1. Sc3GeN2 in P6_3/mmc, at 6 GPa: MS0 volume per atom 13.6 A^3/atom
2. Pb3SnMgTe5 in R3m, uniaxial strain ∥ [11-20]: -3%, transverse dimensions constant: GGA-PBEsol (remark: doubtful: the gap is so narrow that the bands may be inverted) electron effective mass m* 0.18 m_0
3. Fr2AsOF5 in I4mm, at 1.5 GPa: HSE a 6.289 angstrom, unit-cell parameter c 9.520 angstrom, ρ 5.574 g/cm³, average nearest-neighbor distance ⟨d_NN⟩ 2.077 angstrom, d_max from As to its first coordination shell 1.802 angstrom, ΔV/V_0 -7.766 %
4. NbRh3 in P6_3/mmc: PET-OMAD-S (machine-learned potential) bulk modulus K 275 GPa
5. Fe3Ni2 in P4/mmm: GGA-PBEsol ρ 8.725 g/cm³, average nearest-neighbor distance ⟨d_NN⟩ 2.451 angstrom, a 2.451 angstrom, unit-cell parameter c 18.05 angstrom, average distance from the Fe site to its first coordination shell 2.613 angstrom
6. EuZnBi in P6_3/mmc: PBEsol+SOC DOS near E_F (about ±0.2 eV) 0.923 states/eV per atom, maximum spin magnetic moment on a single atom 6.594 μB, highest atom-resolved orbital moment m_L in absolute value 0.201 μB
7. C4S6 in P21/c, -2% biaxial strain in the (010) plane: rVV10 electron effective mass m* 1.68 m_0
8. Hf3S5Te in P3m1, biaxially strained by +3.6% in the (0001) plane: r2SCAN+D3(BJ) energy relative to the unstrained structure 26.97 meV/atom, direction-averaged in-plane stress σ_ip (positive for tension) 5.000 GPa
9. NbPt2S4Se2 in C2/m, at 4.5 GPa: r2SCAN+D3(BJ) a 17.91 angstrom, b-axis lattice constant 3.529 angstrom, unit-cell parameter c 5.300 angstrom, ρ 7.627 g/cm³, average nearest-neighbor distance ⟨d_NN⟩ 2.416 angstrom, shortest Pt nearest-neighbour distance 2.361 angstrom
10. C12H10P2Te2 in P1: HSE06+D3 ρ 2.151 g/cm³, average nearest-neighbor distance ⟨d_NN⟩ 1.298 angstrom, a 4.758 angstrom, b-axis lattice constant 9.014 angstrom, unit-cell parameter c 9.831 angstrom, average distance from the P site to its first coordination shell 1.542 angstrom
11. monoclinic gallium sesquiselenide, -2% strain applied along the [001] axis: r²SCAN d_max from Se to its first coordination shell 2.470 angstrom, ⟨ε_⊥⟩ 0.513 %
12. C2H2Cl4 in P2_1/c: HISS (remark: doubtful) reciprocal of the direction-averaged inverse hole effective mass 3.991 m_0
13. NiMoSb2 in P6_3/mmc: GGA-PBEsol (remark: without LO-TO splitting) highest phonon wavenumber at q = 0 (without LO–TO splitting) 241 cm^-1
14. C5H10N10O2 in P-1: r2SCAN+D3(BJ) E_form 0.06 eV atom⁻¹
15. CaMgAl2O5 in Cm: r²SCAN calculated band gap 3.91 eV
16. Co2TaN3 in C2/m: r²SCAN mean Co-site bond distance (CN = 6) 2.064 angstrom